Within r2SCAN meta-GGA, an O atom (bonded to 1 In and 2 Ga; to 2 In and 2 Ga without the defect; 2.21 Å from the defect) at an O vacancy (charge +2; the missing O was bonded to 1 In and 2 Ga; nearest metals Ga at 1.9 Å, Ga at 2.2 Å, In at 2.3 Å, Zn at 2.8 Å and Zn at 2.9 Å) in amorphous InGaZnO4 (remark: such values missed their lab check; a learned potential made the glass) is found to have a quadrupole coupling C_Q of ¹⁷O of 5.31 MHz and a field-gradient asymmetry η of 0.35.
An O atom (bonded to 1 In and 2 Ga; 3.24 Å from the defect) at interstitial H (charge +1; as a hydroxyl; nearest metals Ga at 2.4 Å, Ga at 2.5 Å, In at 2.5 Å, Ga at 2.8 Å and Ga at 2.9 Å) in amorphous indium gallium oxide with an atomic In:Ga ratio of 1:5 was studied in HSE06 on r2SCAN geometries (remark: such values missed their lab check; a learned potential made the glass), where its quadrupole coupling C_Q of ¹⁷O equals 5.29 MHz.